Task: estimate the rev-vdW-DF2 result for Ga1 Ge2 Sc1 Te5 (P3m1) (cell parameters taken from ScGe2SbTe5).
Answer: ⟨d_NN⟩ 2.878 Å and ⟨d⟩ from the Ga site to its 6 NNs 3.008 Å

Q: What does PBE+D3(BJ) give for I4 Pb1 Zn1 (P3m1) (cell parameters taken from PbCdI4)?
A: The ⟨d_NN⟩ is 3.083 Å and the ⟨d⟩ from the Zn site to its 6 NNs is 2.947 Å.

Task: estimate the PBE result for Pd3Cu3Sn2 (R-3m) (on the lattice of Ni3Cu3Sn2).
Answer: ⟨d_NN⟩ 2.560 Å and ⟨d⟩ from the Pd site to its 8 NNs 2.649 Å

Q: What does PBEsol give for I1 La2 Mn2 (P-6m2) ([1-100], [0001] shear strain component = +3%)?
A: The ⟨d_NN⟩ is 2.782 Å, the minimum first-shell distance around I is 3.362 Å and the longest I–neighbour distance in the first coordination sphere is 3.476 Å.

Q: What does PBE give for SnWO5 (Pmn21) (+2.4% uniaxial strain along [001], other dimensions held)?
A: The ⟨d_NN⟩ is 1.909 Å, the minimum first-shell distance around W is 1.796 Å and the longest W–neighbour distance in the first coordination sphere is 2.126 Å.

Task: estimate the r²SCAN result for Cd6Se5Te (Cm) (+2.25% biaxial strain in the (010) plane, other dimensions held).
Answer: ⟨d_NN⟩ 2.709 Å, minimum first-shell distance around Cd 2.684 Å and longest Cd–neighbour distance in the first coordination sphere 2.864 Å

Task: estimate the PBEsol result for Cu3Au-type TiPt3 (cell parameters taken from VPt3).
Answer: ⟨d_NN⟩ 2.735 Å and ⟨d⟩ from the Ti site to its 12 NNs 2.735 Å

Task: estimate the PBEsol result for Bi1 Fe2 O6 Ru1 (R3) ((0001) in-plane biaxial strain of +3%, no out-of-plane cell relaxation).
Answer: ⟨d_NN⟩ 2.006 Å and longest Fe–neighbour distance in the first coordination sphere 2.201 Å

Q: What does PBEsol give for LiTi2Se4 (Fd-3m) (on the lattice of LiTi2S4)?
A: The ⟨d_NN⟩ is 2.289 Å and the ⟨d⟩ from the Se site to its 4 NNs is 2.414 Å.

Task: estimate the rev-vdW-DF2 result for Pb1 S1 Sn1 Te1 (Pmn21) (cell parameters taken from SnCdSTe).
Answer: ⟨d_NN⟩ 2.828 Å and ⟨d⟩ from the Pb site to its 3 NNs 2.808 Å

Task: estimate the PBEsol result for Bi4 Ca1 Mg4 Yb1 (C2/m) (cell parameters taken from SrYbMg4Bi4).
Answer: ⟨d_NN⟩ 2.999 Å and ⟨d⟩ from the Ca site to its 6 NNs 3.303 Å

Task: estimate the PBEsol result for tetragonal BaNi2As2 (I4/mmm) (+3% uniaxial strain along [001], other dimensions held).
Answer: ⟨d_NN⟩ 2.553 Å, minimum first-shell distance around Ni 2.337 Å and longest Ni–neighbour distance in the first coordination sphere 2.337 Å

Task: estimate the rev-vdW-DF2 result for As1 B3 N2 (P-6m2) (cell parameters taken from B3N2P).
Answer: ⟨d_NN⟩ 1.715 Å and ⟨d⟩ from the As site to its 3 NNs 2.254 Å

Task: estimate the rev-vdW-DF2 result for hexagonal GST ([0001], [1-100] shear strain component = +2.4%).
Answer: ⟨d_NN⟩ 2.983 Å, minimum first-shell distance around Ge 2.963 Å and longest Ge–neighbour distance in the first coordination sphere 3.016 Å

Q: What does PBE give for Ir1 Mn3 (P63/mmc) ([1-100], [0001] shear strain component = +1.8%)?
A: The ⟨d_NN⟩ is 2.456 Å, the minimum first-shell distance around Ir is 2.548 Å and the longest Ir–neighbour distance in the first coordination sphere is 2.586 Å.

Q: What does PBE give for As2 Au1 Mn2 Ni1 (R3m) (cell parameters taken from Mn2NiAuSb2)?
A: The ⟨d_NN⟩ is 2.570 Å and the average distance from the As site to its first coordination shell is 2.825 Å.

Task: estimate the PBEsol result for Al3 O6 Sc1 (R3) (cell parameters taken from GaAl3O6).
Answer: ⟨d_NN⟩ 1.861 Å and ⟨d⟩ from the Sc site to its 6 NNs 2.080 Å

Q: What does PBEsol give for Co2 Ge1 Si1 (P21) ([001], [010] shear strain component = +3%)?
A: The ⟨d_NN⟩ is 2.317 Å, the minimum first-shell distance around Si is 2.287 Å and the longest Si–neighbour distance in the first coordination sphere is 2.839 Å.

Q: What does PBE give for a two-dimensional structure of tin disulfide (uniaxially strained by -0.8% along a shortest lattice vector)?
A: The ⟨d_NN⟩ is 2.590 Å, the vertical distance between the top and bottom atoms is 2.966 Å, the minimum first-shell distance around S is 2.590 Å, the longest S–neighbour distance in the first coordination sphere is 2.604 Å and the in-plane lateral strain is 0.241 %.

Q: What does r²SCAN give for Mo3 Si8 W1 (Immm) ((010) in-plane biaxial strain of +1.5%, no out-of-plane cell relaxation)?
A: The ⟨d_NN⟩ is 2.587 Å, the minimum first-shell distance around Si is 2.567 Å and the longest Si–neighbour distance in the first coordination sphere is 2.665 Å.

Task: estimate the PBE result for As1 In1 Pt5 (P4/mmm) ((100) in-plane biaxial strain of +3%, no out-of-plane cell relaxation).
Answer: ⟨d_NN⟩ 2.686 Å, minimum first-shell distance around As 2.578 Å and longest As–neighbour distance in the first coordination sphere 2.622 Å

Task: estimate the PBE result for a sheet of AgP2BiS6 (on the lattice of AgP2BiSe6) (remark: doubtful: a control may not isolate what it is meant to, or may not be quite as described).
Answer: ⟨d_NN⟩ 2.181 Å

Q: What does PBE give for Ge2N2O (Cmc21) (+2% biaxial strain in the (100) plane, other dimensions held)?
A: The ⟨d_NN⟩ is 1.813 Å, the minimum first-shell distance around Ge is 1.784 Å and the longest Ge–neighbour distance in the first coordination sphere is 1.866 Å.

Q: What does PBEsol give for gamma-Si3N4 (Fd-3m) (+2.4% biaxial strain in the (001) plane, other dimensions held)?
A: The ⟨d_NN⟩ is 1.832 Å, the minimum first-shell distance around N is 1.809 Å and the longest N–neighbour distance in the first coordination sphere is 1.920 Å.

Task: estimate the PBE+D3(BJ) result for Mo1 Se4 Sn1 (P-6m2) (cell parameters taken from MoReSe4).
Answer: ⟨d_NN⟩ 2.625 Å and ⟨d⟩ from the Sn site to its 6 NNs 2.739 Å

Q: What does PBE give for CdPtF6 (R-3) (on the lattice of ZnPtF6)?
A: The ⟨d_NN⟩ is 1.990 Å and the ⟨d⟩ from the Cd site to its 6 NNs is 2.240 Å.

Q: What does r²SCAN give for Cu2 Ga1 O4 Sc1 (Imm2) (cell parameters taken from Cu2InGaO4)?
A: The ⟨d_NN⟩ is 1.911 Å and the ⟨d⟩ from the Sc site to its 6 NNs is 2.131 Å.

Q: What does PBEsol give for Ti2AlN (P63/mmc) (+1% biaxial strain in the (10-10) plane, other dimensions held)?
A: The ⟨d_NN⟩ is 2.259 Å, the minimum first-shell distance around N is 2.065 Å and the longest N–neighbour distance in the first coordination sphere is 2.074 Å.

Task: estimate the PBEsol result for orthorhombic magnesium silicon nitride (Pna21) (cell parameters taken from MnSiN2).
Answer: ⟨d_NN⟩ 1.815 Å and ⟨d⟩ from the Mg site to its 4 NNs 2.069 Å

Task: estimate the PBE result for a two-dimensional structure of S3 Sb4 Se3 (+2% in-plane biaxial strain).
Answer: ⟨d_NN⟩ 2.595 Å and minimum first-shell distance around Sb 2.508 Å

Task: estimate the PBE result for Fe1 Mn5 Sn2 (Amm2) ((010) in-plane biaxial strain of +2.4%, no out-of-plane cell relaxation).
Answer: ⟨d_NN⟩ 2.528 Å, minimum first-shell distance around Fe 2.445 Å and longest Fe–neighbour distance in the first coordination sphere 3.094 Å

Q: What does PBEsol give for V1 Zr2 (P-6m2) (cell parameters taken from Ti2V)?
A: The ⟨d_NN⟩ is 2.605 Å and the average distance from the Zr site to its first coordination shell is 2.822 Å.